Compound, Space group, Case, Theory, Result
NaC4, P-1, -, r2SCAN+rVV10, density 1.59 g cm⁻³; signed distance to the hull of all other phases (positive above) 11 meV per atom; energy of cohesion 6.38 eV/atom; density of states at the Fermi energy 0.16 per eV per atom
Sr12Nd4O15, Im-3m, (100) surface, DFT-r2SCAN, E_surf 0.57 J m⁻²
CH2ClF, "P21, #4", (20-1) facet, r2SCAN+rVV10, E_surf 0.12 J m⁻²
Al2BeO6Ti, "Pnma, #62", temperature: 600, DFT-r2SCAN, "4-phonon to total scattering rate ratio for heat-carrying modes (phonon BTE, r2SCAN, 600 K) 5.0 %; phonon mean-free-path at a normalised accumulated thermal conductivity of 0.5 at 600 K (Peierls–Boltzmann equation, r²SCAN) 17.4 nm"
Lu2ZrO5, Cmc21, -, DFT-r2SCAN, "r2SCAN full-QHA average linear CTE at room temperature 4.1 ×10⁻⁶ K⁻¹; r²SCAN fraction of the positive part of CTE(300 K) compensated by modes with γ_i < 0 19 %; min. directional CLTE (r2SCAN, 300 K) 2.8 ×10⁻⁶ K⁻¹; maximum coefficient of linear thermal expansion in any direction at room temperature (r2SCAN) 5.2 ×10⁻⁶ K⁻¹"
cubic B12Sc, -, (331) facet, DFT-r2SCAN, vacuum work function 4.21 eV
SiB4O8, Pba2, -, DFT-HSE06, calculated band gap 9.45 eV
BiCdSb7Zn3, "P21, #4", "temperature: 600, bands: hse06, carriers: electrons, doping: 19", strained cells' stresses (r2SCAN+rVV10), longitudinal modulus C_L as entered in AMSET 71 GPa